Calculated properties

Q: What does r²SCAN+rVV10+SOC give for the (100) facet of HfPtGe2 (Pmn2_1) (5.7 Å film)?
A: The WF is 4.50 eV.